Calculated properties

At the WC level, HgCoC4N4Se4 in I-4, no. 82 (+1.6% (001) biaxial strain) shows a maximum local spin moment of 2.400 μB.